Calculated properties

| Formula | Space group | Case | Functional | net spin moment [μB per atom] |
|---|---|---|---|---|
| Ni9AlSn2 | I4/mmm | I4/mmm order with 67% unlike pairs | GGA-PBEsol | 0.04 |
| LTO La2NiO4 | - | at 10 GPa | r2SCAN meta-GGA | 0.28 |
| CsAuMnTe2 | Cmme | spins up-up-down | SOGGA11 | 0.33 |
| Ni5Ge | C2/m | +1% biaxial strain in the (100) plane | r2SCAN meta-GGA | 0.29 |
| RbCuMnTe2 | I-4m2 | - | DFT-LDA | 1.00 |
| VPd3 | Pm-3m | +0.5% biaxial strain in the (001) plane | WC | 0.32 |
| ZnCuMo2O8 | P-1 | at 4 GPa | GGA-PBEsol | 0.08 |
| CrPt | Pmma | - | r2SCAN meta-GGA | 0.00 |
| FeCo2Al3 | P4/mmm | - | HISS | 0.06 |
| FePt4Ni4 | I4/mmm | -2.4% uniaxial strain along [100], other dimensions held | vdW-DF2 | 0.71 |
| LiFeBr2I2 | C2 | - | vdW-DF2 | 0.00 |
| Zr2PdMn3Al2 | P3m1 | +0.8% biaxial strain in the (10-10) plane | HSE06 hybrid DFT | 1.29 |